DFT results

Q: What does DFT-r2SCAN give for orthorhombic manganese zinc nitride Mn2ZnN [Cmcm]?
A: The bulk modulus K is 102 GPa.

Q: What does PBEsol+DMFT at 600 K, paramagnetic give for Ba2RhO4 [I4/mmm]?
A: The DMFT quasiparticle mass enhancement m*/m_b is 1.56, the DMFT electronic specific heat coefficient per formula unit is 19.6 mJ/(mol K²), the largest single-axis instantaneous local moment from dynamical mean-field theory is 1.37 Bohr magnetons, the max. long-lived local moment m_z (DMFT, PM phase) is 0.45 Bohr magnetons and the DMFT-calculated electronic gap of the paramagnet is 0.0 eV.